NbMoSi4C6 (Pmm2) was studied in DFT (PBEsol), where its lowest zone-centre optic mode frequency (negative when imaginary) equals 54.88 cm-1.